Simulation summary

The point defect Gd_In in ZB InAs (zero net charge) was studied in HSE06, where its on-site force constant of Gd (in any direction) equals 9.2 eV/Å².